DFT results

| Compound | Space group | Functional | λ at the reflectance dip [nm] | Reflectivity at the dip wavelength [%] |
|---|---|---|---|---|
| Ca3RhIn3Sn2 | P-62m | DFT-r2SCAN | 440 | 45 |
| Sr2Cu2Al3 | C2/m | DFT-r2SCAN | 390 | 49 |
| BaInSn | P-6m2 | DFT-r2SCAN | 480 | 36 |
| Al12PdCa2 | P4/nbm | DFT-r2SCAN | 670 | 58 |
| Ti3Ir2Sn3 | P-62m | DFT-r2SCAN | 440 | 50 |
| CaPdGaGe2 | I-4m2 | DFT-r2SCAN | 690 | 49 |
| zinc-blende BiGa | - | r2SCAN+rVV10 | 480 | 38 |
| Sr3Pd2Au2Sn4 | Immm | DFT-r2SCAN | 390 | 31 |
| ordered Cu3Sn0.5Ge0.5 | P-6m2 | DFT-r2SCAN | 450 | 51 |
| Rh2Co | P-3m1 | DFT-r2SCAN | 420 | 70 |
| Nb4NiSi | P4/mcc | DFT-r2SCAN | 400 | 52 |
| ZnNi2Mg2 | Immm | DFT-r2SCAN | 440 | 48 |
| Au2MgBa2 | Ibam | DFT-r2SCAN | 740 | 58 |
| Al4W3Ge2 | C2 | DFT-r2SCAN | 480 | 41 |
| CuNi4Nb | F-43m | DFT-r2SCAN | 550 | 55 |
| AgPd2Ba | R-3m | DFT-r2SCAN | 550 | 40 |
| Al2Co | P-62m | DFT-r2SCAN | 540 | 43 |
| AgSn2SbTe4 | P2/m | r2SCAN+rVV10 | 540 | 60 |
| Sc2MgGa3 | Fmmm | DFT-r2SCAN | 480 | 50 |
| SnInHf4 | Cmmm | DFT-r2SCAN | 480 | 48 |
| FeNi7 | Fm-3m | DFT-r2SCAN | 430 | 62 |
| InAuNiZr | F-43m | DFT-r2SCAN | 610 | 41 |
| YCaB12 | P4/mmm | DFT-r2SCAN | 730 | 8 |
| La4Ge2C | Cmce | DFT-r2SCAN | 700 | 41 |